Computed values

CrCo3S4 in P-43m / PET-OMat-S (machine-learned potential) / aggregate compressional wave velocity V_P 4.384 km/s / v_t (polycrystal) 2.262 km/s / Debye temperature from elastic wave velocities 293.2 K
CsOsBr6 in R-3m, at 4 GPa / PBEsol (remark: doubtful: a missing or small moment may come from starting with too little spin, or none) / total magnetic moment per atom 0.1 μ_B/atom
CsCl-type iron monosilicide / vdW-DF3-opt2 / average volume per atom 10 Å³/atom
Ta2Sn2S7Se in P3m1, at 1 GPa / HSE06 / density of electronic states g(E) within roughly 0.4 eV on either side of the Fermi level 0.271 states/eV per atom